First-principles data

formula, system, method, remark, ⁷¹Ga quadrupolar coupling constant C_Q [MHz]
non-crystalline Ga-Zn oxide of metal composition Ga:Zn = 2:1, "Ga atom (bonded to 4 O; to 5 O without the defect; 1.76 Å from the defect) at an O vacancy (charge 0; the missing O was bonded to 2 Ga and 1 Zn; nearest metals Ga at 1.4 Å, Zn at 1.7 Å, Ga at 1.8 Å, Zn at 3.3 Å and Ga at 3.5 Å)", HSE06 on r²SCAN geometries, such values missed their lab check; a learned potential made the glass, -9.3